Simulation summary

We ran optB88-vdW//r²SCAN+rVV10 on the reaction Si-H* + MoOCl4 → Si-MoOCl3* + HCl on 4H-SiC(0001):H (one Si–H bond per topmost Si) (supercell area of 0.98 nm²) (remark: r2SCAN+rVV10 missed its lab check on barriers; a lower path may exist; a spin crossing wasn't calculated; an electron probably moves on adsorption; on the hexagonally stacked one of this polytype's two terraces) and found that its activation barrier (from the adsorbed state) is 2.57 eV.
When the reaction PH3(g) → PH2* + H* (dissociative adsorption) at the two atoms of one dimer (bare Si and bare Si) on otherwise H-covered Si(001) with a (2×1) reconstruction (surface supercell of 2.36 nm²) is calculated with RPBE//r²SCAN+rVV10 (remark: r2SCAN+rVV10 missed its lab check on barriers), the activation barrier (from the adsorbed state) is 0.56 eV, the transition-state energy (relative to the separated reactants) is -0.02 eV and the reverse barrier is 1.89 eV.
We ran rev-vdW-DF2//r²SCAN+rVV10 on the reaction O-H* + Ru(acac)3 → O-Ru(acac)2* + Hacac (Ru(acac)3 = tris(acetylacetonato)ruthenium) at a full inhibitor layer of bis(dimethylamino)dimethylsilane (bound by SiMe2(NMe2)2 + H* → SiC4H12N* + C2H7N; 0.7 per nm²) on methylated a-SiO2 representing SiOCH, with surface densities of 2.8 nm⁻² for Si-CH3 and 1.4 nm⁻² for OH (supercell area of 1.45 nm²) (remark: not checked against measurements; crowded by its periodic images; one patch of a glass that a learned potential made; the slab may have a lower form) and found that its activation barrier (from the adsorbed state) is 2.52 eV.
We ran HSE06-D3(BJ)//r²SCAN+rVV10 on the reaction O-H* + PH2(tBu) → O-PH(tBu)* + H2 (PH2(tBu) = (tert-butyl)phosphine) on a-HfO2 with a surface OH coverage of 6.7 per nm² (supercell area of 1.19 nm²) (remark: r2SCAN+rVV10 missed its lab check on barriers; one patch of a glass that a learned potential made; other bonds change too) and found that its activation barrier (from the adsorbed state) is 2.18 eV and its transition-state energy (relative to the separated reactants) is 0.95 eV.
When the reaction O-SiMe3* + TiCl4 → O-TiCl3* + SiMe3Cl (inhibitor's displacement; following O-H* + SiMe3(NMe2) → O-SiMe3* + HNMe2; the grafted Si is bonded to one O of the surface) on hydroxyl-covered α-Al2O3(0001) surface bearing 15.3 bridging OH groups nm⁻² (surface supercell of 1.37 nm²) is calculated with r²SCAN+rVV10 (remark: not checked against measurements; other bonds change too), the activation barrier (from the adsorbed state) is 1.28 eV, the transition-state energy (relative to the separated reactants) is 0.69 eV, the reverse barrier (from the adsorbed products) is 0.74 eV and the overall barrier (largest rise from any state to a later one, desorption included) is 1.28 eV.
When the reaction N-H* + SiCl4 → N-SiCl3* + HCl on amorphous Si3N4 with 4.3 NH2 and 4.3 NH per nm² (1.16 nm² cell) is calculated with rev-vdW-DF2//r²SCAN+rVV10 (remark: r2SCAN+rVV10 missed its lab check on barriers; includes a surface proton's move; its edge-sharing tetrahedra may be unusually reactive; one patch of a glass that a learned potential made; the slab has a lower form), the activation barrier (from the adsorbed state) is 0.69 eV.
We ran RPBE//r²SCAN+rVV10 on the reaction SiHCl* → SiH* + Cl* (decomposition of an adsorbed fragment; the group's Cl moves to a surface Ge atom that is three or more bonds from its site) bridging neighbouring atoms of two dimers in one row (Ge and Ge) on otherwise clean Si(001)-2×1, with its top layer of Ge (2.36 nm² cell) (remark: r2SCAN+rVV10 missed its lab check on barriers; a state with two lone dangling bonds may have a lower, spin-polarized form) and found that its activation barrier (from the start of the path) is 1.00 eV and its reverse barrier is 0.68 eV.
We ran rev-vdW-DF2//r²SCAN+rVV10 on the etch step (*Ge)2GeBr2 + HBr(g) → (*Ge)GeBr3 + *GeH (HBr breaking the Ge-Ge back bond; once the site has reacted with 1 Br2) on Ge(111) with one Br bonded to every outermost Ge atom (cell area 1.25 nm²) (remark: r2SCAN+rVV10 missed its lab check on barriers; a barrierless path may exist; a higher saddle may lie on the way; an adsorbed atom starts beneath the surface; includes the strain of a crowded layer; other bonds change too; the saddle covers only a later part of the step) and found that its activation barrier (from the start of the path) is 1.03 eV and its transition-state energy (relative to the separated reactants) is -0.98 eV.